Calculated properties

crystal	symmetry	system	measured	functional	remark	result
Al4PAs2Sb	Pm	-0.75% biaxial strain in the (010) plane	-	WC	-	theoretical minimum direct band gap 0.857 eV
HfNbAlC	P-3m1	-	-	PET-MAD-S 1.6 (machine-learned potential)	-	mean atomic volume 15 Å³ per atom
LiPdGa2	Fm-3m	at 5 GPa	-	DFT (LDA)	without LO-TO splitting	highest-frequency Γ mode without LO–TO splitting 388 cm^-1
NbMoV2O8	Pmmm	+1.6% biaxial strain in the (001) plane	-	DFT-PBEsol	-	theoretical energy gap 0.0 eV
Cd2Mg3Se2Te3	Cm	-	-	DFT-PBE	-	heat of formation -0.8 eV per atom
Ge2BiSbTe5	R3m	-	-	DFT (LDA)	-	theoretical energy gap 0.2 eV
Na2HgO2	I4/mmm	+2.4% biaxial strain in the (001) plane, other dimensions held	-	WC	-	CBM effective mass 0.55 m_e
InAlO3	R3c	on the lattice of InGaO3	-	DFT-HSE06	-	theoretical energy gap 3.4 eV
Pr2NiGa7	P4mm	-	-	DFT-PBE	4f levels left out	theoretical lowest unoccupied minus highest occupied band energy on the Brillouin-zone sampling grid (can exceed the band gap, 0 if smaller than 0.1 eV) 0.00 eV
WMoTe4	Pmma	-0.5% uniaxial strain along [001]	-	PBE0@PBE	-	theoretical minimum direct band gap 1.926 eV
TiNbC2	P4/mmm	-	-	revTPSS	-	mean atomic volume 11 Å³ per atom
Nb2CN	P4/mmm	-1% biaxial strain in the (001) plane	-	DFT-r2SCAN	-	cell length a 3.113 Å; cell parameter along the c axis 4.467 Å; D_calc 8.125 g cm⁻³; mean distance to the closest neighbouring atom 2.201 Å; min. C–1NN distance 2.201 Å; d_max from C to its first coordination shell 2.233 Å
HfWO5	I4mm	at 9 GPa	-	HSE06@PBE	-	theoretical energy gap 3.5 eV
YGa5N6	P-3m1	-	-	DFT-r2SCAN	-	cell length a 3.086 Å; cell parameter along the c axis 14.95 Å; D_calc 7.023 g cm⁻³; mean distance to the closest neighbouring atom 2.159 Å
MnOF	Pnma	-1.5% biaxial strain in the (100) plane	-	rev-vdW-DF2	-	N(E) within ~0.4 eV of EF 0.213 states/eV per atom; DOS spin polarization near EF 98.03 %; largest single-site spin moment (m_max) 3.696 μ_B; energy relative to the unstrained structure 4.695 meV per atom; average in-plane stress (tensile positive) -4.126 GPa
NbWS2Se2	P3m1	-	-	r2SCAN+D3(BJ)	doubtful	N(E) within ~0.4 eV of EF 0.355 states/eV per atom
SrCaHfZrO6	F-43m	-	-	HSE06@PBE	-	theoretical minimum direct band gap 5.385 eV
MgCd2Se3	P63mc	-	-	DFT-PBE	-	energy relative to the P3m1 ordering with 33% unlike pairs 0.129 meV per atom
Bi2S3	-	atomically thin sheet, +6% uniaxial strain along a shortest lattice vector, other dimensions held	-	DFT-PBE	-	mean distance to the closest neighbouring atom 2.794 Å; vertical distance between the top and bottom atoms 6.413 Å; min. Bi–1NN distance 2.739 Å; d_max from Bi to its first coordination shell 3.042 Å
Hf2S2SeTe	P3m1	+1.2% biaxial strain in the (0001) plane	-	PBE+D3(BJ)	-	strain component in the direction normal to (0001) -0.649 %
Fe5Co6Pt2Ni	P4mm	+1.5% uniaxial strain along [110]	-	DFT-PBEsol	-	net magnetic moment μ 1.8 Bohr magnetons per atom
InGaS2	P-6m2	+4.5% biaxial strain in the (0001) plane	-	DFT (LDA)	-	wavenumber of the lowest-lying optical phonon at the Brillouin zone centre (negative if imaginary) 25.05 cm^-1
V2GeO4F2	Pnma	-1% biaxial strain in the (100) plane	-	DFT-r2SCAN	-	net magnetic moment μ 0.4 Bohr magnetons per atom
NaPb	P4/mmm	-	-	optB88-vdW	-	N(E) within ~0.2 eV of EF 0.481 states/eV per atom; avg. Fermi velocity vF 10.08 10⁵ m/s
Pb3GeO4	Cm	-	-	rev-vdW-DF2	-	theoretical minimum direct band gap 1.873 eV
MnP-type NiSi	Pnma	-	-	PET-OMAD-S (machine-learned potential)	-	wavenumber of the lowest-lying optical phonon at the Brillouin zone centre (negative if imaginary) 154.3 cm^-1
Ta2NbAl9	C2/m	-	-	SCAN	doubtful: it includes the strain energy of another functional's geometry	heat of formation -0.4 eV per atom
HfO2	C2/m	-	HfO2 (phase not stated): smallest direct gap 5.9 eV	HSE06@PBE	-	theoretical minimum direct band gap 7.148 eV
Si2GeO6	C2	+0.75% biaxial strain in the (001) plane	-	DFT-PBEsol	-	CBM effective mass 0.53 m_e
AgCuAs2S2	Pmn21	-0.5% biaxial strain in the (001) plane	-	MACE-MPA-0 (machine-learned potential)	-	energy relative to the unstrained structure 0.145 meV per atom; average in-plane stress (tensile positive) -0.210 GPa
Sn2F3I	Cmcm	-	-	DFT-PBEsol	-	theoretical minimum direct band gap 2.369 eV
Ni2PAsSe6	Cm	-2.4% biaxial strain in the (001) plane	-	rev-vdW-DF2	-	mean atomic volume 20 Å³ per atom